We ran DFT (r2SCAN) on a S_i center in hafnium tantalum nitride (HfTa2N) (P4/nmm) and found that its Δμ_tot of the cell upon incorporation of a single S atom is 0.00 μ_B. When a S_i center in Sc-Cu-Ga compound Sc2CuGa8 (P4/mmm) is calculated with DFT (r2SCAN), the Δμ_tot of the cell upon incorporation of a single S atom is 0.00 μ_B.